First-principles data

F/Si(100) at a coverage of 13.5 atoms/nm² (starting from the clean p(2×2) buckled-dimer surface), one impact of a neutral 15 eV Ar atom, normal incidence, aimed at a point 0.1 Å from the middle of the widest gap between the top atoms, trajectory passing 1.44 Å from F 0.5 Å below the top and 0.89 Å from Si 3.5 Å below the top, slab at 0 K, at peak force on the projectile by r2SCAN (remark: not checked against measurements; one trajectory, not a mean) -> relative potential energy (reference: substrate at rest, projectile far from the surface) 10.00 eV